DFT results

Formula; Space group; Case; Functional; Remark; Result
rutile magnesium difluoride; -; substitutional Y on the Mg site (Y(Mg)); HSE06; this method missed its lab check on levels; "zero phonon line (hole capture at charge 0) 8.75 eV; relaxation energy (hole capture at charge 0) 1.47 eV; mean phonon energy (hole capture at charge 0) 58 meV; lower bound on the Huang Rhys factor (hole capture at charge 0) 25.6; classical barrier to nonradiative capture (hole capture at charge 0) 9.00 eV; emission peak if radiative (hole capture at charge 0) 7.28 eV"
hafnium(IV) silicate (HfSiO₄); I4₁/amd, tetragonal; interstitial W atom (Wᵢ); DD-RSH-CAM; "a lower state may be missing; this method missed its lab check on levels"; "zero phonon line (electron capture at charge +3) 4.49 eV; relaxation energy (electron capture at charge +3) 1.02 eV; mean phonon energy (electron capture at charge +3) 79 meV; lower bound on the Huang Rhys factor (electron capture at charge +3) 12.8; classical barrier to nonradiative capture (electron capture at charge +3) 2.97 eV; emission peak if radiative (electron capture at charge +3) 3.48 eV"
alpha-quartz SiO2; P3221; interstitial Zn; HSE06; "a lower state may be missing; a charge may not be stable; this method missed its lab check on levels"; "zero phonon line (hole capture at charge +1) 4.68 eV; relaxation energy (hole capture at charge +1) 2.06 eV; mean phonon energy (hole capture at charge +1) 58 meV; classical barrier to nonradiative capture (hole capture at charge +1) 0.83 eV; emission peak if radiative (hole capture at charge +1) 2.62 eV; emission width at 300 K (hole capture at charge +1) 0.91 eV"
3C-carborundum; -; interstitial Pt atom (Ptᵢ); HSE06; "a lower state may be missing; this method missed its lab check on levels"; "zero phonon line (hole capture at charge 0) 1.18 eV; relaxation energy (hole capture at charge 0) 0.32 eV; mean phonon energy (hole capture at charge 0) 72 meV; lower bound on the Huang Rhys factor (hole capture at charge 0) 4.5; classical barrier to nonradiative capture (hole capture at charge 0) 0.57 eV; emission peak if radiative (hole capture at charge 0) 0.86 eV"
h-boron nitride; P6₃/mmc, hexagonal; substitutional Zr on the B site (Zr(B)); r²SCAN+rVV10 with HSE06 band edges; this method missed its lab check on levels; "zero phonon line (hole capture at charge 0) 3.67 eV; relaxation energy (hole capture at charge 0) 0.48 eV; mean phonon energy (hole capture at charge 0) 111 meV; classical barrier to nonradiative capture (hole capture at charge 0) 5.31 eV; emission width at 300 K (hole capture at charge 0) 0.55 eV"
cubic BAs; F-43m; Mo on B's site; r²SCAN with HSE06 band edges; -; "zero phonon line (electron capture at charge +1) 1.15 eV; relaxation energy (electron capture at charge +1) 0.10 eV; mean phonon energy (electron capture at charge +1) 50 meV; lower bound on the Huang Rhys factor (electron capture at charge +1) 2.0; classical barrier to nonradiative capture (electron capture at charge +1) 2.84 eV; emission width at 300 K (electron capture at charge +1) 0.19 eV"
zirconium(IV) oxide (ZrO₂); Pca2₁, orthorhombic; substitutional Pd on the Zr site (Pd(Zr)); r²SCAN with HSE06 band edges; -; "zero phonon line (hole capture at charge -2) 2.80 eV; relaxation energy (hole capture at charge -2) 1.12 eV; mean phonon energy (hole capture at charge -2) 40 meV; lower bound on the Huang Rhys factor (hole capture at charge -2) 28.1; classical barrier to nonradiative capture (hole capture at charge -2) 0.62 eV; emission width at 300 K (hole capture at charge -2) 0.62 eV"
hafnium zirconate (HfZrO₄); P1̄, triclinic; substitutional H on the O site (H(O)), ordered alloy, Wyckoff position 2i with 1 Hf, 2 Zr and 1 O neighbors at an average distance of 2.20 Å; HSE06; "the carriers may be the host's own; a charge may not be stable; this method missed its lab check on levels"; "zero phonon line (hole capture at charge 0) 5.12 eV; relaxation energy (hole capture at charge 0) 0.78 eV; mean phonon energy (hole capture at charge 0) 77 meV; lower bound on the Huang Rhys factor (hole capture at charge 0) 10.1; classical barrier to nonradiative capture (hole capture at charge 0) 6.05 eV; emission peak if radiative (hole capture at charge 0) 4.34 eV"
InAl7N8; Cm; interstitial As, an ordered alloy; DD-RSH-CAM; "a lower state may be missing; this method missed its lab check on levels"; "zero phonon line (electron capture at charge +1) 2.62 eV; relaxation energy (electron capture at charge +1) 0.73 eV; mean phonon energy (electron capture at charge +1) 82 meV; lower bound on the Huang Rhys factor (electron capture at charge +1) 8.9; classical barrier to nonradiative capture (electron capture at charge +1) 1.24 eV; emission peak if radiative (electron capture at charge +1) 1.90 eV"
B-ditantalum pentoxide; -; substitutional Na on the Ta site (Na(Ta)); DD-RSH-CAM; -; "zero phonon line (electron capture at charge -3) 3.02 eV; relaxation energy (electron capture at charge -3) 2.15 eV; mean phonon energy (electron capture at charge -3) 62 meV; lower bound on the Huang Rhys factor (electron capture at charge -3) 34.7; classical barrier to nonradiative capture (electron capture at charge -3) 0.09 eV"
β-trisilicon tetranitride; -; substitutional Ta on the Si site (Ta(Si)); HSE06; this method missed its lab check on levels; "zero phonon line (hole capture at charge 0) 3.08 eV; relaxation energy (hole capture at charge 0) 0.74 eV; mean phonon energy (hole capture at charge 0) 103 meV; lower bound on the Huang Rhys factor (hole capture at charge 0) 7.2; classical barrier to nonradiative capture (hole capture at charge 0) 1.84 eV; emission peak if radiative (hole capture at charge 0) 2.33 eV"
GeSi₃; P4̄m2, tetragonal; substitutional Nb on the Si site (Nb(Si)), ordered alloy, Wyckoff 2g, site coordination 2 Si + 2 Ge, d_avg = 2.38 Å; DD-RSH-CAM; "a charge may not be stable; this method missed its lab check on levels"; "zero phonon line (electron capture at charge +1) 0.48 eV; relaxation energy (electron capture at charge +1) 0.06 eV; emission peak if radiative (electron capture at charge +1) 0.42 eV; emission width at 300 K (electron capture at charge +1) 0.13 eV"